Calculated properties

Q: What does r²SCAN+rVV10 give for a vacuum-separated ZrO2 (001) slab containing 6 cation layers and constructed from the monoclinic structure (space group P21/c) (2 × (O → NH) per face per cell, cell area 27 Å²) (remark: not checked against measurements; sensitive to the arrangement of H; the k-mesh can miss a band edge)?
A: The ionisation energy (mean of both faces) is 5.54 eV, the electron affinity (mean of both faces) is 2.04 eV and the calculated band gap (counting any surface states) is 3.5 eV.

Q: What does HSE06 on r²SCAN+rVV10 geometries give for a vacuum-separated HfO2 (100) slab containing 6 cation planes and constructed from the antipolar orthorhombic structure (space group Pbca) (2 adsorbed HF per face per 26 Å² surface unit cell, indices based on a 10.0 × 5.2 × 5.0 Å unit cell) (remark: not checked against measurements; sensitive to the arrangement of H; the k-mesh can miss a band edge)?
A: The ionisation energy (mean of both faces) is 8.98 eV, the electron affinity (mean of both faces) is 2.75 eV and the calculated band gap (counting any surface states) is 6.2 eV.

Task: estimate the r²SCAN+rVV10 result for a free-standing (-101) film of 8 cation layers cut from monoclinic (P21/c) Hf0.5Zr0.5O2 (Hf and Zr in alternate planes, with 1 HF taken up on each face per 35 Å² cell) (remark: the same calculation in HSE06 missed its lab check; sensitive to the arrangement of H; the k-mesh can miss a band edge).
Answer: ionisation energy (from the bulk band edge, mean of both faces) 7.62 eV